Computed values

Formula  Case  Method  In-P Wiberg bond order (bond to the leaving group)  Intrinsic atomic orbital charge on the central In [e]  Intrinsic atomic orbital charge on the leaving P [e]
the fourth intermediate in the aqueous oxidation of the In-P bond of In(OH)2(H2O)-PH2 (a cluster model of InP) by H2O2  2 further explicit waters, etchant at 1 mol/L, multistep oxidation; at this point: with the bond whole and a new group other than water on the metal after the oxidant has split  ωB97M-V/SMD//B3LYP-D4  0.72  1.39  0.89